Calculated properties

TaNb2Ge2 [P4/mbm], (100) surface, 6.8 Å film by HSEsol => vacuum work function 4.30 eV
tetragonal Mn₂Ga₅ [P4/mbm, tetragonal] by PBEsol => a 8.695 angstrom, lattice parameter c 2.656 angstrom, density 7.582 g cm⁻³, nearest-neighbor distance averaged over all atoms 2.591 angstrom, minimum atomic pair distance r_min 2.560 angstrom; vs lab value: a = 8.803, c = 2.694 Å (Mn2Hg5 type)
tetragonal Ti₃WZn₂ [P4/mmm, tetragonal], Au atom occupying a Zn lattice site, 1 of 8 replaced by r2SCAN => substitutional energy -0.45 eV
cubic Rb₂KCoH₆ [Fm3̄m, cubic], neutral vacancy on the H sublattice, 40 atoms/cell by HSE06 => computed widest band gap in the vicinity of the Fermi level 2.767 eV, computed HOMO-LUMO gap 2.767 eV, total spin magnetic moment of the cell 1 μB, max. atomic spin moment ms 0.850 μB
cobalt yellow (K₃CoN₆O₁₂), neutral vacancy on the N sublattice, 44 atoms/cell by r2SCAN => average nearest-neighbor outward relaxation at the defect site -0.591 angstrom, maximum displacement of a host atom from its unrelaxed position 1.144 angstrom
monoclinic SnBiSbTe₄ [P2/m, monoclinic], 2D form, 2-layer by r²SCAN+rVV10 => conduction band minimum below the vacuum level 4.26 eV
(110)-oriented monoclinic Mg₂Nb₂O₇ surface [C2/m, monoclinic], slab thickness = 15.5 Å by LDA (remark: doubtful: it includes the strain energy of another functional's geometry) => specific surface energy 1.07 J/m^2
orthorhombic ScIn₃Bi₂O₄ [Amm2, orthorhombic] by PBEsol => formation energy from the elements -1.29 eV/atom